{"formula": "O5Ta2", "sg": "Pmmn", "xc": "LAK", "remark": "doubtful: it includes the strain energy of another functional's geometry", "E_f [eV atom⁻¹]": -3.21, "observed": "O5Ta2 (β): formation enthalpy = -489 kcal/mol (powder, 298.15 K, combustion bomb calorimetry)"}
{"formula": "HfN2Ta", "sg": "P-6m2", "xc": "GGA-PBE", "density of states N(E) averaged over approximately E_F ± 0.2 eV [states/eV per atom]": 0.324, "mean Fermi velocity ⟨v_F⟩ [10⁵ m/s]": 4.917}